DFT results

wurtzite AlN in P63mc, hexagonal, Vac_N–Vac_Al center, spin-polarized, total moment 1 μB at charge state +1 and 0 μB at charge state 0, not the lowest-energy structure but a metastable one at charge state 0; r²SCAN (remark: such energies were too low in their lab check); vertical photoluminescence energy for electron capture at charge +1 3.01 eV; vertical optical ionization energy, electron to the conduction band, initial charge state 0 4.16 eV; photon energy of vertical emission on hole capture at charge 0, if radiative 0.74 eV; vertical optical ionization energy, hole to the valence band, initial charge state +1 1.90 eV
α-Al2O3 in R-3c, Te on O's site, net spin 0 μB at charge +4 and 1 μB at charge +3; r²SCAN (remark: it has rearranged away from the named sites; one charge is never the lowest (negative U); an unsure charge correction; such energies were too low in their lab check); vertical photoluminescence energy for electron capture at charge +4 3.02 eV; vertical optical ionization energy, electron to the conduction band, initial charge state +3 6.04 eV; photon energy of vertical emission on hole capture at charge +3, if radiative 1.11 eV; vertical optical ionization energy, hole to the valence band, initial charge state +4 4.13 eV
cubic Y2O3, Sb_Y, yttrium site having 6 oxygen neighbours, mean distance 2.28 Å, excess of spin-up over spin-down worth 1 μB at charge -3 and 0 μB at charge -4; DD-r2SCAN (remark: it has rearranged away from the named sites; one charge is never the lowest (negative U); the same atoms are lower as another defect; the host also self-traps holes; such values missed their lab check); photon energy of vertical emission on hole capture at charge -4, if radiative 4.77 eV
monoclinic HfO2 in P21/c, N on O's site next to N on O's site, on the O site with 4 Hf neighbours at a mean 2.20 Å and the O site with 4 Hf neighbours at a mean 2.20 Å, net spin 0 μB at charge 0 and 1 μB at charge -1, in a metastable form at charge 0; DD-r2SCAN (remark: one charge is never the lowest (negative U); a lower electronic state was found; the host also self-traps holes; such values missed their lab check); photon energy of vertical emission on hole capture at charge -1, if radiative 0.71 eV; vertical optical ionization energy, hole to the valence band, initial charge state 0 6.35 eV
beta-Si3N4 in P63/m, Al on Si's site next to O on N's site, on the N site with 3 Si neighbours at a mean 1.73 Å, net spin 1 μB at charge -1 and 0 μB at charge -2; HISS (remark: one charge is never the lowest (negative U); the pair isn't bound at some charges; such values missed their lab check); vertical photoluminescence energy for electron capture at charge -1 0.36 eV; vertical optical ionization energy, electron to the conduction band, initial charge state -2 3.13 eV; photon energy of vertical emission on hole capture at charge -2, if radiative 3.49 eV; vertical optical ionization energy, hole to the valence band, initial charge state -1 6.26 eV
InGaZnO4 in P2/m, monoclinic, O_i–W_In center, cation-ordered structure, In site coordinated by 6 O, average distance 2.19 Å, total magnetic moment 0 μB for q = +3 and 1 μB for q = +2, metastable configuration for q = +3; DD-r2SCAN (remark: a lower electronic state was found; one charge is never the lowest (negative U); such values missed their lab check); vertical photoluminescence energy for electron capture at charge +3 0.49 eV; vertical optical ionization energy, hole to the valence band, initial charge state +3 3.59 eV
4H-SiC, F_i–Cl_C center, quasi-cubic C site, spin moment 0 μB in charge state +2 and 1 μB in charge state +1; HISS (remark: such values missed their lab check); vertical photoluminescence energy for electron capture at charge +2 0.57 eV; vertical optical ionization energy, electron to the conduction band, initial charge state +1 1.81 eV; photon energy of vertical emission on hole capture at charge +1, if radiative 1.87 eV; vertical optical ionization energy, hole to the valence band, initial charge state +2 3.11 eV
β-Ga2O3 in C2/m, monoclinic, Vac_Ga–N_O center, CN(Ga site) = 4 O at 1.84 Å on average, CN(O site) = 3 Ga at 1.87 Å on average, total moment 0 μ_B in the -2 charge state and 1 μ_B in the -3 charge state; r²SCAN (remark: one charge is never the lowest (negative U); a lower electronic state was found; the pair isn't bound at some charges; the host also self-traps holes; such energies were too low in their lab check); photon energy of vertical emission on hole capture at charge -3, if radiative 0.41 eV
alpha-GaN, Vac_N–Mn_Ga center, total spin moment of 4 μB in the +3 charge state and 3 μB in the +2 charge state; HSE (remark: such energies were too low in their lab check); vertical photoluminescence energy for electron capture at charge +3 2.01 eV; vertical optical ionization energy, hole to the valence band, initial charge state +3 1.20 eV
diamond cubic Si in Fd-3m, cubic, Si_i–As_Si center, total spin moment of 0 μB in the +3 charge state and 1 μB in the +2 charge state; r²SCAN (remark: one charge is never the lowest (negative U); the pair isn't bound at some charges; one charge would lose its carrier to a band; such energies were too low in their lab check); vertical photoluminescence energy for electron capture at charge +3 0.59 eV; vertical optical ionization energy, hole to the valence band, initial charge state +3 0.19 eV